Computed values

formula	space group	functional	g(E_F) [per eV per atom]
Nb4Co2In5	P2/m	r2SCAN	0.35
IrAl6Ge2	P-62m	r2SCAN	0.16
GdOs2Al2B	P4/mmm	r2SCAN	0.35
Cr8Ir	I4/mmm, No. 139	r2SCAN	0.81
Cs6Au4H	P4/mnc, No. 128	r2SCAN	0.52
Mg2PdAu8	C2/m, No. 12	r2SCAN	0.26
Ca4InO5	I4/m, No. 87	r2SCAN	0.087
ErPdSn	P-62m, No. 189	r2SCAN	0.33
MgZnGa2	Cmcm, No. 63	r2SCAN	0.27
Ti6CoPd5	C2/m, No. 12	r2SCAN	0.89
Ba5Au2Zn	I4/mcm	r2SCAN	0.81
Ti6Ga2C	P-62m, No. 189	r2SCAN	0.54